We ran r²SCAN+D3(BJ) on vanadium(IV) sulfide (Pa-3, #205) and found that its shear modulus (Hill average) is 68.51 GPa, its Young's modulus (Hill average) is 166.6 GPa, its largest spin moment on one atom is 2.504 μB, its Poisson's ratio (Hill average) is 0.216, its longitudinal speed of sound in a polycrystal is 7.061 km/s and its transverse speed of sound in a polycrystal is 4.250 km/s.
We ran PET-OMat-S (machine-learned potential) on Mo3Nb (Cmcm, #63) and found that its shear modulus (Hill average) is 91.07 GPa, its Young's modulus (Hill average) is 241.5 GPa, its Poisson's ratio (Hill average) is 0.326, its longitudinal speed of sound in a polycrystal is 6.036 km/s, its transverse speed of sound in a polycrystal is 3.069 km/s and its elastic Debye temperature is 403.5 K.
We ran MACE-MPA-0 (machine-learned potential) on Sr8TiRuO12 (R-3, #148) and found that its shear modulus (Hill average) is 47.61 GPa, its Young's modulus (Hill average) is 122.1 GPa, its elastic constant C11 is 150.1 GPa, its elastic constant C12 is 66.18 GPa, its elastic constant C13 is 51.95 GPa and its elastic constant C33 is 206.0 GPa.
We ran PET-MAD-S 1.6 (machine-learned potential) on Zr3CuAs (Cmcm, #63) and found that its shear modulus (Hill average) is 34.53 GPa, its Young's modulus (Hill average) is 93.37 GPa, its Poisson's ratio (Hill average) is 0.352, its longitudinal speed of sound in a polycrystal is 4.755 km/s, its transverse speed of sound in a polycrystal is 2.272 km/s and its elastic Debye temperature is 278.1 K.
We ran PBEsol on Mg2Hg2SSe3 (R3m, #160) and found that its shear modulus (Hill average) is 14.79 GPa, its Young's modulus (Hill average) is 40.48 GPa, its elastic constant C11 is 77.22 GPa, its elastic constant C12 is 42.44 GPa, its elastic constant C13 is 35.65 GPa and its elastic constant C33 is 78.08 GPa.
We ran PET-OMat-S (machine-learned potential) on MgY2Pd3 (P4/mmm, #123) and found that its shear modulus (Hill average) is 31.81 GPa, its Young's modulus (Hill average) is 84.98 GPa, its elastic constant C11 is 120.4 GPa, its elastic constant C12 is 69.16 GPa, its elastic constant C13 is 66.75 GPa and its elastic constant C33 is 130.6 GPa.
We ran PBEsol on Sr4Bi2S (I4/mmm, #139) and found that its shear modulus (Hill average) is 19.99 GPa, its Young's modulus (Hill average) is 50.17 GPa, its Poisson's ratio (Hill average) is 0.255, its longitudinal speed of sound in a polycrystal is 3.427 km/s and its transverse speed of sound in a polycrystal is 1.966 km/s.
We ran PET-OMAD-S+D3(BJ) (machine-learned potential) on chalcopyrite lithium indium ditelluride (I-42d, #122) and found that its shear modulus (Hill average) is 9.96 GPa, its Young's modulus (Hill average) is 26.80 GPa, its elastic constant C11 is 35.76 GPa, its elastic constant C12 is 23.57 GPa, its elastic constant C13 is 25.34 GPa and its elastic constant C33 is 41.69 GPa.
When Zr3PtNiAgAl3 (P-6, #174) is calculated with MACE-MPA-0 (machine-learned potential), the shear modulus (Hill average) is 42.61 GPa, the Young's modulus (Hill average) is 115.0 GPa, the elastic constant C11 is 180.3 GPa, the elastic constant C12 is 88.53 GPa, the elastic constant C13 is 115.7 GPa and the elastic constant C33 is 144.0 GPa.
When Li2YScTe4 (Imma) is calculated with SevenNet-l3i5 (machine-learned potential), the shear modulus (Hill average) is 15.36 GPa, the Young's modulus (Hill average) is 40.35 GPa, the highest zone-centre vibration of the computed cell is 235.7 cm⁻¹, the energy relative to the P2/m order is -0.436 meV/atom, the Poisson's ratio (Hill average) is 0.314 and the longitudinal speed of sound in a polycrystal is 3.372 km/s.
When MoMnFeGa (F-43m, #216) is calculated with PET-OMat-S (machine-learned potential), the shear modulus (Hill average) is 94.51 GPa, the Young's modulus (Hill average) is 249.5 GPa, the elastic constant C11 is 344.0 GPa, the elastic constant C12 is 174.6 GPa, the elastic constant C44 is 101.7 GPa and the Poisson's ratio (Hill average) is 0.320.
When La3RhS2 (I4/mmm, #139) is calculated with PBEsol, the shear modulus (Hill average) is 35.26 GPa, the Young's modulus (Hill average) is 92.15 GPa, the elastic constant C11 is 109.0 GPa, the elastic constant C12 is 72.46 GPa, the elastic constant C13 is 47.96 GPa and the elastic constant C33 is 163.8 GPa.
We ran rigid-ion Morse (force field) on Sr2ZnO3 (P-3m1, #164) (using the Ca2ZnO3 cell parameters) and found that its shear modulus (Hill average) is 53.76 GPa, its Young's modulus (Hill average) is 147.8 GPa, its elastic constant C11 is 226.5 GPa, its elastic constant C12 is 164.3 GPa, its elastic constant C13 is 179.3 GPa and its elastic constant C33 is 285.9 GPa.
We ran SevenNet-0 (machine-learned potential) on UCo2Ni2In (P-4m2, #115) and found that its shear modulus (Hill average) is 29.73 GPa, its Young's modulus (Hill average) is 83.89 GPa, its highest zone-centre vibration of the computed cell is 299.5 cm⁻¹, its energy relative to the Imm2 order is -6.849 meV/atom, its Poisson's ratio (Hill average) is 0.411 and its longitudinal speed of sound in a polycrystal is 4.129 km/s.
When Zr4InSiC2 (P-6m2) is calculated with SevenNet-l3i5 (machine-learned potential), the shear modulus (Hill average) is 61.64 GPa, the Young's modulus (Hill average) is 160.3 GPa, the elastic constant C11 is 219.6 GPa, the elastic constant C12 is 95.82 GPa, the elastic constant C13 is 92.18 GPa and the elastic constant C33 is 203.7 GPa.
We ran PET-OMat-S+D3(BJ) (machine-learned potential) on NS2 (P-1) (at 4.5 GPa) and found that its shear modulus (Hill average) is 32.50 GPa, its Young's modulus (Hill average) is 82.17 GPa and its Poisson's ratio (Hill average) is 0.264.
When Ta5Hf4Ni (P4/mmm, #123) is calculated with PET-OMat-S (machine-learned potential), the shear modulus (Hill average) is 21.39 GPa, the Young's modulus (Hill average) is 61.03 GPa, the elastic constant C11 is 200.9 GPa, the elastic constant C12 is 74.02 GPa, the elastic constant C13 is 135.8 GPa and the elastic constant C33 is 160.7 GPa.
We ran EAM (force field) on Co4Ni3Pt (P2/m, #10) and found that its shear modulus (Hill average) is 64.05 GPa, its Young's modulus (Hill average) is 172.2 GPa, its Poisson's ratio (Hill average) is 0.344, its longitudinal speed of sound in a polycrystal is 4.935 km/s, its transverse speed of sound in a polycrystal is 2.405 km/s and its elastic Debye temperature is 357.7 K.
We ran rVV10 on C22H12S4 (P-1) (remark: doubtful: the cell isn't fully relaxed) and found that its shear modulus (Hill average) is 5.18 GPa, its Young's modulus (Hill average) is 14.05 GPa and its Poisson's ratio (Hill average) is 0.356.
When Zr6RuCd2 (P-62m, #189) is calculated with SevenNet-l3i5 (machine-learned potential), the shear modulus (Hill average) is 10.20 GPa, the Young's modulus (Hill average) is 29.32 GPa, the elastic constant C11 is 88.58 GPa, the elastic constant C12 is 81.83 GPa, the elastic constant C13 is 63.69 GPa and the elastic constant C33 is 105.7 GPa.
We ran PBEsol on CeRh3B (Pm-3m) and found that its shear modulus (Hill average) is 62.32 GPa, its Young's modulus (Hill average) is 169.9 GPa, its elastic constant C11 is 342.1 GPa, its elastic constant C12 is 139.2 GPa, its elastic constant C44 is 44.49 GPa and its Poisson's ratio (Hill average) is 0.363.
We ran PET-OMat-S (machine-learned potential) on IrCoNi2Al4 (Cm, #8) and found that its shear modulus (Hill average) is 63.21 GPa, its Young's modulus (Hill average) is 169.2 GPa, its highest zone-centre vibration of the computed cell is 381.8 cm⁻¹, its energy relative to the Pmm2 order is 2.321 meV/atom, its Poisson's ratio (Hill average) is 0.338 and its longitudinal speed of sound in a polycrystal is 5.710 km/s.
When Cu2ScInO4 (R-3m, #166) is calculated with r2SCAN, the shear modulus (Hill average) is 44.35 GPa, the Young's modulus (Hill average) is 120.8 GPa, the elastic constant C11 is 206.1 GPa, the elastic constant C12 is 77.16 GPa and the elastic constant C13 is 108.2 GPa.
We ran MACE-MPA-0 (machine-learned potential) on MnCo2Pd8 (C2/m, #12) and found that its shear modulus (Hill average) is 59.48 GPa, its Young's modulus (Hill average) is 158.6 GPa, its Poisson's ratio (Hill average) is 0.333, its longitudinal speed of sound in a polycrystal is 4.749 km/s, its transverse speed of sound in a polycrystal is 2.376 km/s and its elastic Debye temperature is 324.1 K.